First-principles data

r2SCAN run on SrLa2Sn2 (space group P4/mbm) finished: interband ε2 averaged over 800–2500 nm = 22
r2SCAN run on Ca2PtGe3 (space group Fmmm) finished: interband ε2 averaged over 800–2500 nm = 20
r2SCAN run on CaScIn2 (space group P4/mmm) finished: interband ε2 averaged over 800–2500 nm = 25
r2SCAN run on AlHf4N2S (space group P-6m2) finished: interband ε2 averaged over 800–2500 nm = 33
r2SCAN run on Mg2TcGa3 (space group R-3m) finished: interband ε2 averaged over 800–2500 nm = 20
r2SCAN run on ordered W0.5Mo0.5B (space group I-4m2) finished: interband ε2 averaged over 800–2500 nm = 51
r2SCAN run on CuAgAuZn2 (space group Cmcm) finished: interband ε2 averaged over 800–2500 nm = 36
r2SCAN run on Sc4PdGe3 (space group Pmm2) finished: interband ε2 averaged over 800–2500 nm = 33
r2SCAN+rVV10 run on RhIn6Bi2 (space group P-62m) finished: interband ε2 averaged over 800–2500 nm = 65
r2SCAN run on La3NiIn5 (space group P-62m) finished: interband ε2 averaged over 800–2500 nm = 33
r2SCAN run on NiRu3As8 (space group P2/m) finished: interband ε2 averaged over 800–2500 nm = 10
r2SCAN run on BaNi3As3 (space group Pm-3n) finished: interband ε2 averaged over 800–2500 nm = 40
r2SCAN run on Hf3Ru3Ge2Si (space group P-62m) finished: interband ε2 averaged over 800–2500 nm = 18
r2SCAN run on CaAuZn2Si (space group I4mm) finished: interband ε2 averaged over 800–2500 nm = 8.9
r2SCAN run on YCu4In8 (space group I4/mmm) finished: interband ε2 averaged over 800–2500 nm = 68
r2SCAN run on VFeZn2 (space group I4/mmm) finished: interband ε2 averaged over 800–2500 nm = 36